Computed values

| Compound | System | Theory | Remark | Result |
|---|---|---|---|---|
| β-Si3N4(0001) with surface densities of 6.0 nm⁻² for NH2 and 6.0 nm⁻² for NH | band of the wag of NH2 bonded to Hf and Si (mixed with the twist of NH2 bonded to Hf and Si; the higher in wavenumber of 2 such; one mode per cell) at the reacting site before the step N-H* + N-Hf(NH2)3* → (N)2Hf(NH2)2* + NH3 (earlier: HfCl4 binds at N-H and loses Cl as HCl, then NH3 replaces the grafted group's Cl with NH2, releasing HCl (three times)), 1.5 nm² cell | DFT-PBEsol | not checked against measurements; rough, from few k-points | IR intensity per cell summed over both in-plane directions 330 km/mol |
| bare InAs(110) surface with no adsorbates | band of the antisymmetric deformation of CH3 bonded to N (3 modes per cell) at the reacting site after the step SiMe3(NMe2) → SiMe3* + NMe2*, 1.6 nm² cell | rev-vdW-DF2 | not checked against measurements; the product may have lower forms | absolute IR intensity A per cell (E-field perpendicular to the surface) 2.8 km/mol |
| OH-terminated α-cristobalite SiO2(101) with 4.9 single Si-OH groups per nm² | band of the symmetric Mo-Cl stretch of Cl bonded to Mo (mixed with the Mo-S stretch of SH bonded to Mo; one mode per cell) at the reacting site after the step O-MoCl4* + H2S → O-MoCl3(SH)* + HCl (earlier: MoCl5 binds at O-H and loses Cl as HCl), 1.6 nm² cell | DFT-PBEsol | not checked against measurements; the product may have lower forms | absolute IR intensity A per cell (E-field perpendicular to the surface) 23 km/mol |
| bare Mo(110) surface | band of the bend of CH bonded to two C and Co (mixed with the C-C stretch of CH bonded to two C and Co; the highest in wavenumber of 6 such; 2 modes per cell) at the reacting site after the step CoCp(CO)2 → Co(C5H5)(CO)* + CO*, 1.1 nm² cell | rev-vdW-DF2 | not checked against measurements; the product may have lower forms | absolute IR intensity A per cell (E-field perpendicular to the surface) 0.6 km/mol |